{"formula": "InGaZnO₄ in the amorphous phase", "case": "Zn atom (bonded to 4 O; 3.79 Å from the defect) at interstitial H (charge +1; as a hydroxyl; nearest metals Zn at 2.4 Å, Zn at 2.5 Å, Zn at 2.5 Å, In at 2.7 Å and Ga at 2.9 Å)", "xc": "r2SCAN", "remark": "not checked against measurements; a learned potential made the glass; without the cell's charged background, about 0.2 eV higher per unit of positive charge; with the core hole its sign may differ", "initial-state Zn 1s core-level binding energy shift relative to the Zn average in the defect-free film [eV]": 0.17, "initial-state Zn 1s core-level binding energy shift relative to the same atom in the defect-free structure [eV]": 0.02}